formula & space group & theory & formation energy per atom [eV per atom] \\
\hline
ZrNbN2 & P-6m2 & SevenNet-l3i5 (machine-learned potential) & -1.4 \\
Mg$_2$Hg$_4$S$_3$Se$_3$ & P3m1, trigonal & PET-MAD-S 1.6 (machine-learned potential) & -0.7 \\